BaPdGe$_{2}$ [Pmmn, orthorhombic]
functional: r2SCAN
reflectivity (450 nm): 40 %
reflectivity (550 nm): 41 %
reflectivity (633 nm): 42 %
reflectivity (650 nm): 42 %